{"formula": "monoclinic ZnAsF₅", "sg": "C2/c", "xc": "r2SCAN", "hole mass mh at 5 degrees from [101] [m_e]": 1.2, "hole mass mh at 4 degrees from [10−1] [m_e]": 6.1, "mh* (∥ b) [m_e]": 19}
{"formula": "cubic Zr₂FeIr", "sg": "Fm-3m", "xc": "r2SCAN", "reflectance at a wavelength of 450 nm [%]": 51, "reflectance at a wavelength of 550 nm [%]": 52, "reflectance at a wavelength of 633 nm [%]": 49, "reflectance at a wavelength of 650 nm [%]": 50}
{"formula": "La2RhIrIn4", "sg": "Amm2", "xc": "r2SCAN", "Vzz at the Rh nucleus [×10²¹ V/m²]": 15.3, "quadrupole asymmetry parameter for rhodium": 0.16}
{"formula": "orthorhombic SrMgSn₂", "sg": "Pnma", "xc": "r2SCAN", "absolute value of the nuclear quadrupole coupling constant of magnesium [MHz]": 3.02, "highest NQR transition frequency for Mg [MHz]": 0.882}
{"formula": "TiTa3Co2", "sg": "Fmm2", "xc": "r2SCAN", "volume per atom [A^3/atom]": 15.1}
{"formula": "monoclinic Mg₆Ga₅", "sg": "C2/m", "xc": "r2SCAN", "plasma energy [eV]": 5.87, "root-mean-square Fermi velocity [×10⁵ m/s]": 8.76, "electrical resistivity times electron MFP [×10⁻¹⁶ Ω m²]": 13.8, "smallest intraband plasma frequency [eV]": 5.22, "maximum plasma energy ħω_p [eV]": 6.72, "figure of merit ρλ along the optimal transport axis [×10⁻¹⁶ Ω m²]": 11.4}
{"formula": "tetragonal Sc₅FeZn₄", "sg": "P4/mmm", "xc": "r2SCAN", "g(EF) [per eV per atom]": 0.84}
{"formula": "orthorhombic Ba₂CuZn", "sg": "Amm2", "xc": "r2SCAN", "formation energy per atom [eV/atom]": -0.07}
{"formula": "monoclinic Tl₂IrBr₂Cl₄", "sg": "C2/m", "xc": "r2SCAN+rVV10", "bulk resistivity times mean free path along the axis where the product is largest [×10⁻¹⁶ Ω m²]": 47.5, "spin polarization of the current [%]": -100}
{"formula": "orthorhombic SrGdCuTe₃", "sg": "Cmcm", "xc": "r2SCAN+rVV10", "energy above hull (E_hull) [meV per atom]": 0.0, "cohesive energy of the solid [eV/atom]": 4.38, "ρ [g/cm^3]": 6.43, "SOC-corrected formation energy [eV/atom]": -1.395}
{"formula": "orthorhombic HfTi₂Mo", "sg": "Immm", "xc": "r2SCAN", "mean Bader basin volume V_Bader of Hf [Å³]": 18.4, "mean Bader basin volume V_Bader of Ti [Å³]": 13.9, "mean Bader basin volume V_Bader of Mo [Å³]": 25.6}
{"formula": "monoclinic CsPdS", "sg": "C2/m", "xc": "r2SCAN+rVV10", "mean Bader charge on cesium atoms [e]": 0.77, "mean Bader charge on palladium atoms [e]": 0.04, "mean Bader charge on sulfur atoms [e]": -0.81}